crystal; symmetry; functional; remark; result
Zn3InGaSe6; R3m; PBEsol; -; "Voigt–Reuss–Hill shear modulus 20.05 GPa; Hill-averaged Young's modulus 53.60 GPa; elastic stiffness c11 88.04 GPa; elastic stiffness c12 46.14 GPa; elastic stiffness c13 34.24 GPa; elastic stiffness c33 87.91 GPa"
SrZrCo2; P4/mmm; MACE-MPA-0 (machine-learned potential); -; "Voigt–Reuss–Hill shear modulus 30.72 GPa; Hill-averaged Young's modulus 78.49 GPa; elastic stiffness c11 124.8 GPa; elastic stiffness c12 18.03 GPa; elastic stiffness c13 32.44 GPa; elastic stiffness c33 113.6 GPa"
MgGaAlSe2STe; P1, No. 1; PBEsol; -; "Voigt–Reuss–Hill shear modulus 18.37 GPa; Hill-averaged Young's modulus 47.03 GPa; highest Gamma-point phonon wavenumber of the calculated cell 407.3 cm⁻¹; ΔE_mix vs. P1 MgGaAlSe3Te and P1 MgGaAlS3Te 1.584 meV/atom; Poisson's ratio (Voigt–Reuss–Hill average) 0.280; polycrystalline longitudinal elastic wave velocity vl 3.857 km s⁻¹"
NaCsTa2S4; P-3m1, No. 164; PET-MAD-S 1.6 (machine-learned potential); -; "Voigt–Reuss–Hill shear modulus 48.43 GPa; Hill-averaged Young's modulus 120.2 GPa; elastic stiffness c11 158.5 GPa; elastic stiffness c12 58.12 GPa; elastic stiffness c13 28.43 GPa; elastic stiffness c33 151.2 GPa"
Ir3Ga2Al; P4/mmm, No. 123; PET-OMat-S (machine-learned potential); -; "Voigt–Reuss–Hill shear modulus 62.64 GPa; Hill-averaged Young's modulus 171.3 GPa; elastic stiffness c11 268.3 GPa; elastic stiffness c12 187.1 GPa; elastic stiffness c13 191.9 GPa; elastic stiffness c33 260.1 GPa"
CdGaSbTe; R3m, No. 160; PBEsol; -; "Voigt–Reuss–Hill shear modulus 21.31 GPa; Hill-averaged Young's modulus 55.30 GPa; elastic stiffness c11 75.47 GPa; elastic stiffness c12 29.49 GPa; elastic stiffness c13 27.60 GPa; elastic stiffness c33 90.65 GPa"
ZrTi5Ga2N2; Amm2, No. 38; PET-MAD-S 1.6 (machine-learned potential); -; "Voigt–Reuss–Hill shear modulus 93.16 GPa; Hill-averaged Young's modulus 226.6 GPa; Poisson's ratio (Voigt–Reuss–Hill average) 0.216; polycrystalline longitudinal elastic wave velocity vl 6.615 km s⁻¹; speed of sound (shear waves, polycrystal) 3.981 km s⁻¹; Debye temperature from elastic wave velocities 543.0 K"
Rb2H2Se; C2/c; LDA; -; "Voigt–Reuss–Hill shear modulus 5.91 GPa; Hill-averaged Young's modulus 16.11 GPa; Poisson's ratio (Voigt–Reuss–Hill average) 0.364; polycrystalline longitudinal elastic wave velocity vl 2.777 km s⁻¹; speed of sound (shear waves, polycrystal) 1.286 km s⁻¹"
SrMgCu2; R-3m, No. 166; MACE-MPA-0 (machine-learned potential); -; "Voigt–Reuss–Hill shear modulus 17.45 GPa; Hill-averaged Young's modulus 44.80 GPa; elastic stiffness c11 71.97 GPa; elastic stiffness c12 37.40 GPa; elastic stiffness c13 13.75 GPa; elastic stiffness c33 50.38 GPa"
In3GaS4Te2; P1, No. 1; PET-OMat-S (machine-learned potential); -; "Voigt–Reuss–Hill shear modulus 11.44 GPa; Hill-averaged Young's modulus 28.18 GPa; highest Gamma-point phonon wavenumber of the calculated cell 355.6 cm⁻¹; ΔE_mix vs. Cc Ga2S2Te and Cc In2S2Te 3.284 meV/atom; Poisson's ratio (Voigt–Reuss–Hill average) 0.232; polycrystalline longitudinal elastic wave velocity vl 2.775 km s⁻¹"
Ca2AgAs; Fm-3m; BEEF-vdW; -; "Voigt–Reuss–Hill shear modulus 24.29 GPa; Hill-averaged Young's modulus 60.65 GPa; elastic stiffness c11 89.58 GPa; elastic stiffness c12 15.54 GPa; elastic stiffness c44 18.20 GPa; Poisson's ratio (Voigt–Reuss–Hill average) 0.249"
RbHgAlF6; P312, No. 149; SevenNet-0 (machine-learned potential); -; "Voigt–Reuss–Hill shear modulus 10.95 GPa; Hill-averaged Young's modulus 28.84 GPa; elastic stiffness c11 60.78 GPa; elastic stiffness c12 39.72 GPa; elastic stiffness c13 11.41 GPa; elastic stiffness c33 26.08 GPa"
In5PAs2Sb2; Imm2, No. 44; PET-MAD-S 1.6 (machine-learned potential); -; "Voigt–Reuss–Hill shear modulus 23.31 GPa; Hill-averaged Young's modulus 60.72 GPa; Poisson's ratio (Voigt–Reuss–Hill average) 0.303; empirical Vickers hardness estimate 3.519 GPa; polycrystalline longitudinal elastic wave velocity vl 3.876 km s⁻¹; speed of sound (shear waves, polycrystal) 2.062 km s⁻¹"
Lu2YBiO6; R3, No. 146; MACE-MPA-0+D3(BJ) (machine-learned potential); -; "Voigt–Reuss–Hill shear modulus 61.30 GPa; Hill-averaged Young's modulus 160.5 GPa; elastic stiffness c11 248.8 GPa; elastic stiffness c12 130.0 GPa; elastic stiffness c13 91.63 GPa; elastic stiffness c33 172.5 GPa"
Mn3Si; P6_3/mmc, No. 194; r2SCAN; "not the ground state; doubtful"; "Voigt–Reuss–Hill shear modulus 77.73 GPa; Hill-averaged Young's modulus 195.0 GPa; elastic stiffness c11 227.1 GPa; elastic stiffness c12 101.6 GPa; elastic stiffness c13 63.95 GPa; elastic stiffness c33 277.4 GPa"
InGa3AlN5; Imm2; PET-OMat-S (machine-learned potential); -; "Voigt–Reuss–Hill shear modulus 93.54 GPa; Hill-averaged Young's modulus 234.7 GPa; Poisson's ratio (Voigt–Reuss–Hill average) 0.255; empirical Vickers hardness estimate 14.12 GPa; polycrystalline longitudinal elastic wave velocity vl 7.072 km s⁻¹; speed of sound (shear waves, polycrystal) 4.058 km s⁻¹"
In2Ga2N3As; Pm, No. 6; PET-OMAD-S (machine-learned potential); -; "Voigt–Reuss–Hill shear modulus 48.12 GPa; Hill-averaged Young's modulus 126.3 GPa; highest Gamma-point phonon wavenumber of the calculated cell 560.8 cm⁻¹; Poisson's ratio (Voigt–Reuss–Hill average) 0.312; empirical Vickers hardness estimate 7.266 GPa; polycrystalline longitudinal elastic wave velocity vl 5.243 km s⁻¹"
MgFeO2; P4/mmm, No. 123; MACE-MPA-0 (machine-learned potential); -; "Voigt–Reuss–Hill shear modulus 48.51 GPa; Hill-averaged Young's modulus 129.3 GPa; elastic stiffness c11 226.1 GPa; elastic stiffness c12 68.34 GPa; elastic stiffness c13 104.8 GPa; elastic stiffness c33 157.9 GPa"
SrZn3Al4; P4/mmm, No. 123; PET-MAD-S 1.6 (machine-learned potential); -; "Voigt–Reuss–Hill shear modulus 43.48 GPa; Hill-averaged Young's modulus 107.0 GPa; elastic stiffness c11 117.7 GPa; elastic stiffness c12 27.40 GPa; elastic stiffness c13 47.57 GPa; elastic stiffness c33 118.4 GPa"
Lu2Mn3NiGa4; C222, No. 21; MACE-MPA-0 (machine-learned potential); not the ground state; "Voigt–Reuss–Hill shear modulus 27.40 GPa; Hill-averaged Young's modulus 74.36 GPa; Poisson's ratio (Voigt–Reuss–Hill average) 0.357; polycrystalline longitudinal elastic wave velocity vl 3.847 km s⁻¹; speed of sound (shear waves, polycrystal) 1.813 km s⁻¹; Debye temperature from elastic wave velocities 236.3 K"
RbScHgBr6; P312, No. 149; PBEsol; -; "Voigt–Reuss–Hill shear modulus 3.58 GPa; Hill-averaged Young's modulus 9.82 GPa; elastic stiffness c11 25.97 GPa; elastic stiffness c12 15.88 GPa; elastic stiffness c13 9.85 GPa"
SrPdH2; R-3m, No. 166; PET-OMat-S (machine-learned potential); -; "Voigt–Reuss–Hill shear modulus 11.20 GPa; Hill-averaged Young's modulus 30.37 GPa; elastic stiffness c11 58.36 GPa; elastic stiffness c12 25.23 GPa; elastic stiffness c13 23.97 GPa; elastic stiffness c33 52.32 GPa"
Ba2IrAuN; P4/mmm; SevenNet-0 (machine-learned potential); -; "Voigt–Reuss–Hill shear modulus 17.95 GPa; Hill-averaged Young's modulus 47.61 GPa; elastic stiffness c11 55.01 GPa; elastic stiffness c12 20.33 GPa; elastic stiffness c13 25.14 GPa; elastic stiffness c33 236.6 GPa"
Cd4BeTe5; Imm2, No. 44; PET-MAD-S 1.6 (machine-learned potential); -; "Voigt–Reuss–Hill shear modulus 15.79 GPa; Hill-averaged Young's modulus 41.88 GPa; Poisson's ratio (Voigt–Reuss–Hill average) 0.327; polycrystalline longitudinal elastic wave velocity vl 3.295 km s⁻¹; speed of sound (shear waves, polycrystal) 1.672 km s⁻¹; Debye temperature from elastic wave velocities 175.3 K"
Sr2CdP2; P3m1; PET-OMat-S (machine-learned potential); -; "Voigt–Reuss–Hill shear modulus 21.24 GPa; Hill-averaged Young's modulus 52.68 GPa; elastic stiffness c11 77.79 GPa; elastic stiffness c12 25.22 GPa; elastic stiffness c13 22.12 GPa; elastic stiffness c33 34.96 GPa"
CsKTe; R-3m, No. 166; MACE-MPA-0 (machine-learned potential); -; "Voigt–Reuss–Hill shear modulus 4.25 GPa; Hill-averaged Young's modulus 11.33 GPa; elastic stiffness c11 16.32 GPa; elastic stiffness c12 8.07 GPa; elastic stiffness c13 8.95 GPa; elastic stiffness c33 16.92 GPa"
Sc2GaCu3O6; C2/m, No. 12; PET-MAD-S 1.6 (machine-learned potential); -; "Voigt–Reuss–Hill shear modulus 52.80 GPa; Hill-averaged Young's modulus 141.8 GPa; highest Gamma-point phonon wavenumber of the calculated cell 690.7 cm⁻¹; ΔE_mix vs. R-3m ScCuO2 and R-3m GaCuO2 28.23 meV/atom; Poisson's ratio (Voigt–Reuss–Hill average) 0.343; polycrystalline longitudinal elastic wave velocity vl 6.583 km s⁻¹"
Cu2CdGeS3Se; Cm, No. 8; LC-ωPBE; -; "Voigt–Reuss–Hill shear modulus 32.12 GPa; Hill-averaged Young's modulus 85.16 GPa; highest Gamma-point phonon wavenumber of the calculated cell 424.2 cm⁻¹; Poisson's ratio (Voigt–Reuss–Hill average) 0.326; polycrystalline longitudinal elastic wave velocity vl 4.960 km s⁻¹; speed of sound (shear waves, polycrystal) 2.521 km s⁻¹"
InAl2PAs2; Cm, No. 8; PBEsol; -; "Voigt–Reuss–Hill shear modulus 36.62 GPa; Hill-averaged Young's modulus 93.70 GPa; Poisson's ratio (Voigt–Reuss–Hill average) 0.279; empirical Vickers hardness estimate 5.530 GPa; polycrystalline longitudinal elastic wave velocity vl 5.395 km s⁻¹"
TaRhNiAu; I-4m2; MACE-MPA-0 (machine-learned potential); -; "Voigt–Reuss–Hill shear modulus 98.51 GPa; Hill-averaged Young's modulus 261.5 GPa; elastic stiffness c11 317.0 GPa; elastic stiffness c12 222.4 GPa; elastic stiffness c13 204.5 GPa; elastic stiffness c33 373.5 GPa"
half-Heusler YPtSb; -; PET-OMAD-S (machine-learned potential); -; "Voigt–Reuss–Hill shear modulus 52.58 GPa; Hill-averaged Young's modulus 135.1 GPa; elastic stiffness c11 170.1 GPa; elastic stiffness c12 71.87 GPa; elastic stiffness c44 55.01 GPa; highest Gamma-point phonon wavenumber of the calculated cell 201.2 cm⁻¹"
PdPt5Ag2; P2/m, No. 10; PET-OMAD-S (machine-learned potential); -; "Voigt–Reuss–Hill shear modulus 57.30 GPa; Hill-averaged Young's modulus 157.7 GPa; highest Gamma-point phonon wavenumber of the calculated cell 219.8 cm⁻¹; ΔE_mix vs. R-3m Pt3Ag and R-3m Pd3Ag -17.76 meV/atom; Poisson's ratio (Voigt–Reuss–Hill average) 0.376; polycrystalline longitudinal elastic wave velocity vl 4.043 km s⁻¹"